Compound & Space group & Case & Method & Remark & E$_{form}$ (E$_{F}$ at midgap) [eV] \\
\hline
YScO$_{3}$ (yttrium scandate) & P6$_{3}$cm & F$_{O}$, 6c position, (x, y, z) = (0.36, 0, 0.44), growth chemical potentials minimizing the defect's E$_{form}$ & r2SCAN with HSE06 band edges & further charges may be stable & -1.91 \\
Be$_{2}$GeP$_{4}$Si & I$\bar{4}$ & V$_{Si}$, defect formation energy minimized over growth conditions & r2SCAN with HSE06 band edges & - & 2.23 \\
Cu$_{3}$PSSe$_{3}$ & Cm & S$_{i}$, defect formation energy minimized over growth conditions & r2SCAN with HSE06 band edges & further charges may be stable & 2.24 \\
inverse spinel zinc orthostannate & Imma & Zn$_{Sn}$, defect formation energy minimized over growth conditions & r2SCAN with HSE06 band edges & further charges may be stable & 2.25 \\
zircon-type yttrium arsenate & I4$_{1}$/amd & Mg$_{Y}$, defect formation energy minimized over growth conditions & r2SCAN with HSE06 band edges & further charges may be stable & 0.99 \\
Mg$_{2}$Ti$_{3}$O$_{8}$ (magnesium titanium oxide) & P6$_{3}$mc & Al$_{Mg}$, Wyckoff 2b, x = 1/3, y = 2/3, z = 0.39, at the chemical potential limit most favourable to the defect & r2SCAN with HSE06 band edges & further charges may be stable & -1.70 \\
SrCa$_{3}$Te$_{4}$ (strontium calcium telluride) & Cmmm & N$_{Te}$, 4i, frac. coords. 0 0.25 0, growth conditions minimizing the defect's E$_{form}$ & r2SCAN+rVV10 with HSE06 band edges & - & 2.17 \\
β-NaFeO2-type magnesium silicon nitride & - & Li$_{Mg}$, defect formation energy minimized over growth conditions & r2SCAN with HSE06 band edges & further charges may be stable & 0.25 \\